DFT results

- HfN3W2 (P-3m1), at 16 GPa: PBE volume 10.3 Å³ per atom
- CaMgS2 (R-3m): r2SCAN+D3(BJ) (remark: doubtful: it includes the strain energy of another functional's geometry) formation energy -2.14 eV per atom
- Ta4C5 (I4/m), -2% biaxial strain in the (001) plane: PBE calculated band gap 0.00 eV
- Mo3S8Ta (P-6m2), +1.5% biaxial strain in the (0001) plane: PBE+D3(BJ) strain normal to the (0001) plane -0.413 %
- HfO2 (P42/mnm), on the lattice of TiO2: GW (G₀W₀@LDA) calculated smallest direct gap 6.149 eV; vs measured: unstrained HfO2 (phase not stated): smallest direct gap = 5.9 eV
- FeNi2Pt (R-3m): EAM (force field) (remark: without LO-TO splitting) highest zone-center phonon 291 cm⁻¹
- CoFe2Pt (R3m): EAM (force field) shear modulus (Hill average) 44.32 GPa, Young's modulus (Hill average) 121.4 GPa, elastic constant C11 251.6 GPa, elastic constant C12 128.8 GPa, elastic constant C13 94.24 GPa, elastic constant C33 257.0 GPa
- γ-HTi (P42/mmc), +1.5% biaxial strain in the (001) plane: PBE (remark: without LO-TO splitting) highest zone-center phonon 1398 cm⁻¹